[PBEsol ΔSCF on r2SCAN+rVV10 geometries] amorphous HfO2 with 6.7 F per nm², surface F atom (bonded to Hf; 1.7 Å below the adsorbate-free surface's top heavy atom) beside intact adsorbed AsH3, coverage 0.84 per nm² (remark: its lab check passed, but had no case like this; one small patch, and a learned potential made the glass; the surface is metastable, as it has a lower form; a bond of the surface opens): core-level F 1s binding energy (from the vacuum level of the adsorbate-free surface, calibrated to one measured line) = 690.31 eV
[PBEsol ΔSCF on r2SCAN+rVV10 geometries] Si(100)-(2×1), with one F on each dimer atom, surface F atom (bonded to Si, and to Zr of the adsorbate; 0.3 Å above the adsorbate-free surface's top heavy atom) beside intact adsorbed ZrCp(NMe2)3, coverage 0.85 per nm² (remark: its lab check passed, but had no case like this; at best metastable, as a reacted form is lower): core-level F 1s binding energy (from the vacuum level of the adsorbate-free surface, calibrated to one measured line) = 690.78 eV
[HSE06 ΔSCF on r2SCAN+rVV10 geometries] bixbyite In2O3(111) fluorinated to 3.4 bridge-bonded F atoms nm⁻², surface F atom (bonded to Si of the adsorbate; 0.3 Å above the adsorbate-free surface's top heavy atom) beside reacted SiMe3Cl (split into C3H9FSi (with F from the slab, with no bond to the surface) and Cl (on In)), coverage 0.56 × 10¹⁴ cm⁻² (remark: its lab check passed, but had no case like this; other products may be lower): core-level F 1s binding energy (from the vacuum level of the adsorbate-free surface, calibrated to one measured line) = 692.05 eV
[r2SCAN ΔSCF on HSE06 geometries] model 2 of an amorphous SiO2 film on amorphous InGaZnO4, added F atom (bonded to 1 Ga at 1.85 Å; 4.0 Å into the amorphous InGaZnO4 from the interface) at an O vacancy with added F (charge +1; 4.0 Å into the amorphous InGaZnO4 from the interface) in a stack (remark: atoms' shifts narrowly missed their lab check; one small model of the interface; includes a wider rearrangement of the stack; atoms move off their sites): core-level F 1s binding energy (from the valence band maximum of amorphous InGaZnO4, calibrated to one measured line) = 683.17 eV
[r2SCAN ΔSCF on r2SCAN+rVV10 geometries] bare Pt(111) slab, F atom (in F5W; bonded to W; F-W 1.87 Å) of the adsorbed product of the step WF6 → WF5* + F*, coverage 0.94 × 10¹⁴ cm⁻² (remark: its lab check passed, but had no case like this; the program warned about the relaxation's electronic state; the product may have lower forms; a charge-transfer final state, so the main line may lie higher): core-level F 1s binding energy (from the Fermi level, calibrated to one measured line) = 683.52 eV
[r2SCAN ΔSCF on r2SCAN+rVV10 geometries] Si0.5Ge0.5(100) with Si–OH and Ge–H on every dimer, alternating sides along the dimer row, F atom (bonded to Si of the surface; F-surface Si 1.59 Å) of reacted ClF3 (split into Cl (on Si) and 3 × F (on Si)), coverage 0.82 × 10¹⁴ cm⁻² (remark: one random arrangement of the alloy; other products may be lower): core-level F 1s binding energy (from the vacuum level of the adsorbate-free surface, calibrated to one measured line) = 690.87 eV
[HSE06 ΔSCF on r2SCAN+rVV10 geometries] hydroxylated h-La2O3(0001) with 10.0 OH nm⁻², F atom (bonded to La of the surface; accepting 3 H bonds from O) of reacted HF (split into F (on La) and H (on O)), coverage 0.83 × 10¹⁴ cm⁻² (remark: its lab check passed, but had no case like this; one of several forms of this termination; the surface is metastable, as it has a lower form; other products may be lower; a little less sure, as it converged slowly): core-level F 1s binding energy (from the vacuum level of the adsorbate-free surface, calibrated to one measured line) = 687.11 eV
[RPBE ΔSCF on r2SCAN+rVV10 geometries] bare Al(111) slab, F atom (bonded to C; F-C 1.38 Å; one of 4 alike) of intact adsorbed hexafluorobutadiene, coverage 0.91 × 10¹⁴ cm⁻² (remark: its lab check passed, but had no case like this; at best metastable, as a reacted form is lower): core-level F 1s binding energy (from the Fermi level, calibrated to one measured line) = 685.80 eV
[HSE06 ΔSCF on r2SCAN+rVV10 geometries] (0001) surface of AlN with three fluorine atoms for every four outermost aluminum atoms, surface F atom (bonded to Al; level with the adsorbate-free surface's top heavy atom; one of 5 alike) beside intact adsorbed SiCl4, coverage 1.00 × 10¹⁴ cm⁻² (remark: its lab check passed, but had no case like this; the slab has an unscreened polarization field; the slab's own field lowers the top's lines by roughly 0.55 eV against the substrate's; at best metastable, as a reacted form is lower; a bond of the surface opens): core-level F 1s binding energy (from the vacuum level of the adsorbate-free surface, calibrated to one measured line) = 689.93 eV
[r2SCAN ΔSCF on r2SCAN+rVV10 geometries] bare wurtzite ZnO(10-10) surface, F atom (bonded to Zn of the surface) of reacted NF3 (split into FN (on O) and 2 × F (on Zn)), coverage 0.75 × 10¹⁴ cm⁻² (remark: its lab check passed, but had no case like this; other products may be lower; less sure, as electrons probably drifted into a level that the hole pulls down): core-level F 1s binding energy (from the vacuum level of the adsorbate-free surface, calibrated to one measured line) = 688.08 eV
[r2SCAN ΔSCF on r2SCAN+rVV10 geometries] bare Ru(0001) slab, F atom (bonded to Ti) of intact adsorbed TiF4, coverage 0.99 × 10¹⁴ cm⁻² (remark: its lab check passed, but had no case like this): core-level F 1s binding energy (from the Fermi level, calibrated to one measured line) = 683.86 eV
[PBEsol ΔSCF on r2SCAN+rVV10 geometries] bixbyite Y2O3(111) fluorinated to 3.1 bridge-bonded F atoms nm⁻², F atom (in C5HF6O2; bonded to C; 1.6 Å above the adsorbate-free surface's top heavy atom; one of 2 alike) of reacted hexafluoroacetylacetone (enol) (split into C5HF6O2 (on Y) and H (on O)), coverage 0.52 × 10¹⁴ cm⁻² (remark: its lab check passed, but had no case like this; other products may be lower): core-level F 1s binding energy (from the vacuum level of the adsorbate-free surface, calibrated to one measured line) = 693.50 eV
[HSE06 ΔSCF] SiO2 on polar GaN surfaces, added F atom (bonded to 1 Ga at 1.77 Å; 1.0 Å into the amorphous SiO2 from the interface at the Ga face (0001) of GaN) at an O vacancy with added 2 F (charge 0; 0.9 Å into the amorphous SiO2 from the interface at the Ga face (0001) of GaN) in a stack (remark: atoms' shifts narrowly missed their lab check; one small model of the interface): core-level F 1s binding energy (from the valence band maximum of GaN, calibrated to one measured line) = 681.54 eV
[PBEsol ΔSCF on r2SCAN+rVV10 geometries] β-Si3N4(0001) carrying 6.0 F nm⁻² and 6.0 NH nm⁻², surface F atom (bonded to Si, and to Al of the adsorbate; level with the adsorbate-free surface's top heavy atom) beside intact adsorbed AlMe2(OiPr), coverage 0.67 × 10¹⁴ cm⁻² (remark: its lab check passed, but had no case like this; at best metastable, as a reacted form is lower): core-level F 1s binding energy (from the vacuum level of the adsorbate-free surface, calibrated to one measured line) = 692.73 eV
[HSE06 ΔSCF on r2SCAN+rVV10 geometries] hydroxyl-covered anatase TiO2(001) with a terminal OH density of 4.7 × 10¹⁴ cm⁻², F atom (bonded to Hf, and to Ti of the surface; one of 3 alike) of intact adsorbed HfF4, coverage 0.78 × 10¹⁴ cm⁻² (remark: its lab check passed, but had no case like this; the real surface's full reconstruction is left out): core-level F 1s binding energy (from the vacuum level of the adsorbate-free surface, calibrated to one measured line) = 690.43 eV
[r2SCAN ΔSCF on r2SCAN+rVV10 geometries] clean NiSi(010) surface (indexed in Pnma with b as the shortest axis), F atom (in F4Ta; bonded to Ta, and to Si of the surface) of reacted TaF5 (split into F4Ta (on Si) and F (on Si)), coverage 0.89 × 10¹⁴ cm⁻² (remark: its lab check passed, but had no case like this; the thin slab distorts; the surface is metastable, as it has a lower form; other products may be lower): core-level F 1s binding energy (from the Fermi level, calibrated to one measured line) = 686.39 eV